Simulation summary

TiNb3Mo5 in Imm2 by PET-MAD-S 1.6 (machine-learned potential) => vt (polycrystal) 2.549 km/s, θD from elastic constants 333.8 K
Cd4HgSeTe4 in Imm2, (100) surface, 9.1 Å film by TASK => E_vac − E_CBM 3.43 eV